SiF₃CH₃ adsorbed on Ni-terminated δ-Ni₂Si(100) (axes b < a < c)
functional: optB88-vdW//rev-vdW-DF2
remark: the same calculation in rev-vdW-DF2 missed its lab check
ΔE_ads (negative for stable adsorption): -0.51 eV
ΔE_f [CH₄(g)/SiH₄(g)/HF(g)/H₂(g) reference]: -4.53 eV